Crystal, System, Method, Remark, C_Q (e²qQ/h) of ¹¹⁵In [MHz]
amorphous InGaZnO4 of low density (4.75 g/cm³), "In atom (bonded to 5 O; to 6 O without the defect; 2.17 Å from the defect) at an O vacancy (charge +2; the missing O was bonded to 2 In, 1 Ga and 1 Zn; nearest metals Ga at 2.1 Å, In at 2.2 Å, In at 2.7 Å, Zn at 2.9 Å and Ga at 3.1 Å)", LAK on r2SCAN geometries, "such values missed their lab check, which had only other elements; a learned potential made the glass; includes a lasting rearrangement of the glass", 376